Crystal, Space group, Functional, Result, lab value
Ag₂Zn₃O₄ (silver zinc oxide), P4̄2m, r2SCAN meta-GGA, formation energy -1.11 eV/atom, -
MnFe₂O₄ (manganese iron oxide), P3m1, r²SCAN+U+rVV10, largest local moment 4.06 Bohr magnetons; magnetization 0.00 T; energy by which FM order is favored over the best competing order -237 meV per magnetic atom, "MnFe2O4 (spinel, Fd-3m): ordered moment 4.6 μB (for Mn, 4.2 K, tetrahedral A site, neutron diffraction), saturation magnetisation 0.503 T (293 K)"